Computed values

r2SCAN run on Mg₂RuGe (No. 194) finished: average Bader charge of Mg = 1.51 e, average Bader charge of Ru = -2.40 e, average Bader charge of Ge = -0.62 e
r2SCAN run on HfZrZnN (No. 63) finished: V/N = 15.3 Å³/atom
r2SCAN run on YHfNi₂As₂ (No. 194) finished: product of resistivity and electron mean free path along the least favourable axis = 26.3 ×10⁻¹⁶ Ω m²
r2SCAN run on LaFeNi (Imma) finished: La 5d orbital occupancy per atom = 2.6, occupied La 5d band centre relative to EF = -2.47 eV, La 4f orbital occupancy per atom = 0.2, occupied La 4f band centre relative to EF = -1.71 eV, Ni 3d orbital occupancy per atom = 8.8, occupied Ni 3d band centre relative to EF = -2.07 eV
r2SCAN+rVV10 run on NaNbCl6 (P21/c) finished: hole effective mass along the b axis = 3.5 m0, hole effective mass at 13° from the c* axis = 4.2 m0, mh* (13° from a) = 13 m0
r2SCAN run on SrAgGe₂O₆ (No. 15) finished: E_form = -1.75 eV/atom
r2SCAN+U+rVV10 run on C14H18Co2N2O14 (P-1) finished: E_form = -0.72 eV/atom
r2SCAN run on NaBeZnAs₂ (No. 12) finished: avg. Bader vol. (Na) = 9.5 Å3, avg. Bader vol. (Be) = 3.0 Å3, avg. Bader vol. (Zn) = 14.8 Å3, avg. Bader vol. (As) = 32.0 Å3